oP10-CrB<sub>4</sub> / Meep, on r²SCAN / polarization extinction ratio (PER) of the wire grid at 365 nm: 33.3 dB / wire grid polarizer transmission (365 nm): 64 %
NaCu3S3 in P63/mmc / r²SCAN, for the best-conducting or the mean polarisation / lowest plasmon energy (best-conducting or mean polarization): 2.08 eV